Task: estimate the r2SCAN+rVV10 result for amorphous B55Ca45 oxide (remark: a learned potential made the glass; this method failed its lab check; its conductivities tend to be low).
Answer: 100 K thermal conductivity by the Allen-Feldman (AF) method 0.450 W/m-K, 150 K thermal conductivity by the Allen-Feldman (AF) method 0.585 W/m-K, 200 K thermal conductivity by the Allen-Feldman (AF) method 0.659 W/m-K, 250 K thermal conductivity by the Allen-Feldman (AF) method 0.704 W/m-K, 400 K thermal conductivity by the Allen-Feldman (AF) method 0.775 W/m-K and 500 K thermal conductivity by the Allen-Feldman (AF) method 0.801 W/m-K

Task: estimate the r2SCAN+rVV10 result for a-Zr0.57Al0.27Y0.16O1.53N0.17 (remark: a learned potential made the glass; this method failed its lab check; its conductivities tend to be low).
Answer: 600 K thermal conductivity by the Allen-Feldman (AF) method 1.21 W/m-K

Task: estimate the r2SCAN+rVV10 result for a-Si0.51Sr0.3Al0.19O1.19N0.28 (remark: a learned potential made the glass; this method failed its lab check; its conductivities tend to be low).
Answer: 600 K thermal conductivity by the Allen-Feldman (AF) method 0.870 W/m-K

Task: estimate the r2SCAN+rVV10 result for a-Si0.69La0.21Al0.1O0.74N0.74 (remark: a learned potential made the glass; this method failed its lab check; its conductivities tend to be low).
Answer: 100 K thermal conductivity by the Allen-Feldman (AF) method 0.365 W/m-K, 150 K thermal conductivity by the Allen-Feldman (AF) method 0.548 W/m-K, 200 K thermal conductivity by the Allen-Feldman (AF) method 0.686 W/m-K, 250 K thermal conductivity by the Allen-Feldman (AF) method 0.789 W/m-K, 400 K thermal conductivity by the Allen-Feldman (AF) method 0.969 W/m-K and 500 K thermal conductivity by the Allen-Feldman (AF) method 1.03 W/m-K

Q: What does r2SCAN+rVV10 give for amorphous Si70Al30 oxynitride with 26% N (remark: a learned potential made the glass; this method failed its lab check; its conductivities tend to be low)?
A: The 600 K thermal conductivity by the Allen-Feldman (AF) method is 1.35 W/m-K.

Q: What does r2SCAN+rVV10 give for a-N24Si76 (ρ = 2.463 g/cm³) (remark: a learned potential made the glass; this method failed its lab check; its conductivities tend to be low)?
A: The 600 K thermal conductivity by the Allen-Feldman (AF) method is 0.904 W/m-K.

Task: estimate the r2SCAN+rVV10 result for a-Si34Ge33Se33 (remark: a learned potential made the glass; this method failed its lab check; its conductivities tend to be low).
Answer: 100 K thermal conductivity by the Allen-Feldman (AF) method 0.199 W/m-K, 150 K thermal conductivity by the Allen-Feldman (AF) method 0.221 W/m-K, 200 K thermal conductivity by the Allen-Feldman (AF) method 0.232 W/m-K, 250 K thermal conductivity by the Allen-Feldman (AF) method 0.238 W/m-K, 400 K thermal conductivity by the Allen-Feldman (AF) method 0.244 W/m-K and 500 K thermal conductivity by the Allen-Feldman (AF) method 0.246 W/m-K

Q: What does r2SCAN+rVV10 give for amorphous Ge28S56Se16 (remark: a learned potential made the glass; this method failed its lab check; its conductivities tend to be low)?
A: The 600 K thermal conductivity by the Allen-Feldman (AF) method is 0.174 W/m-K.

Task: estimate the r2SCAN+rVV10 result for amorphous Ge26Se56Te18 (remark: a learned potential made the glass; this method failed its lab check; its conductivities tend to be low).
Answer: 600 K thermal conductivity by the Allen-Feldman (AF) method 0.130 W/m-K

Q: What does r2SCAN+rVV10 give for a-HfO2-La2O3-SiO2 (molar ratio 67.9:21.2:10.9) (remark: a learned potential made the glass; this method failed its lab check; its conductivities tend to be low)?
A: The 600 K thermal conductivity by the Allen-Feldman (AF) method is 0.854 W/m-K.

Task: estimate the r2SCAN+rVV10 result for amorphous Si58Al33Ti9 oxide (remark: a learned potential made the glass; this method failed its lab check; its conductivities tend to be low).
Answer: 600 K thermal conductivity by the Allen-Feldman (AF) method 1.12 W/m-K

Q: What does r2SCAN+rVV10 give for a-Si0.3B0.42N0.21H0.07 (ρ = 2.657 g/cm³) (remark: a learned potential made the glass; this method failed its lab check; its conductivities tend to be low)?
A: The 100 K thermal conductivity by the Allen-Feldman (AF) method is 0.447 W/m-K, the 150 K thermal conductivity by the Allen-Feldman (AF) method is 0.687 W/m-K, the 200 K thermal conductivity by the Allen-Feldman (AF) method is 0.858 W/m-K, the 250 K thermal conductivity by the Allen-Feldman (AF) method is 0.979 W/m-K, the 400 K thermal conductivity by the Allen-Feldman (AF) method is 1.17 W/m-K and the 500 K thermal conductivity by the Allen-Feldman (AF) method is 1.23 W/m-K.